DFT results

extra H atom at an interstitial site near the amorphous HfO2/amorphous SiO2 interface, amorphous HfO2 layer, 5.5 Å away from interface 2, bonded to 1 oxygen when the charge is +2 and to 3 hafnium when it is -1
functional: TASK
remark: one site in one model; shallow levels aren't counted
stable defect charge at EF − EV = 0, with EV that of a-HfO2: 1 e
q(EF = E_CBM), a-HfO2: -1 e

extra H atom at an interstitial site near the amorphous HfO2/amorphous Al2O3 interface, amorphous Al2O3 layer, 0.3 Å away from interface 2, bonded to 1 oxygen when the charge is +1 and to 2 hafnium when it is -1
functional: HSE06
remark: one site in one model; shallow levels aren't counted; its depth differs with its charge
stable defect charge at EF − EV = 0, with EV that of a-HfO2: 1 e
q(EF = E_CBM), a-HfO2: -1 e